With r2SCAN on HSE06 geometries, we obtain for the Ag_Zn–Al_Zn complex in wurtzite ZnO (charge +1, spin 1/2, about C1 symmetry, nucleus: O with 3 Zn at 1.95 to 1.97 Å and 1 Ag at 2.10 Å, 2.1 Å from the atom with the most spin) (remark: in a test radical the isotropic part was over 25% off the all-electron value) an isotropic part of the ¹⁷O hyperfine tensor of -25.8 MHz and an A_dip(¹⁷O) (A∥ = A_iso + 2A_dip) of -23.5 MHz. Calculations on an ordered monolayer of the sulfonic acid C6H6O3S (R-SO3H → RSO3* + ½ H2, R = phenyl) on (111) face of bare nickel (2-molecule cell, 3.85 molecules/nm²) with BEEF-vdW on rev-vdW-DF2 geometries (remark: not checked against measurements) yield an energy of reaction per attached molecule starting from the unfunctionalised substrate and the gas (negative if downhill) of -0.96 eV and a Φ_bare of 5.28 eV. With HSE, we obtain for Rh_Ga in ZB GaAs (spin magnetic moments of 0 and 1 μB in charge states +2 and +1, respectively) (remark: one charge would lose its carrier to a band) a trap level Et − Ev (+/2+) of -0.01 eV and a trap depth Ec − Et (+/2+) of 1.36 eV. With GGA-PBEsol, we obtain for the band of the Si-O stretch of O bonded to Ga and Si (mixed with the Ga-O stretch of O bonded to Ga and Si; 2 modes per cell) at the reacting site after the step O-H* + O-SiMe2(NMe2)* → (O)2SiMe2* + HNMe2 (earlier: SiMe2(NMe2)2 binds at O-H and loses NMe2 as HNMe2) on a-InGaZnO₄ terminated by OH at an areal density of 6.9 nm⁻² (simulation cell of 1.2 nm²) (remark: one small patch, and a learned potential made the glass; the product may have lower forms) a bond length averaged over the stretching bonds of 1.649 Å.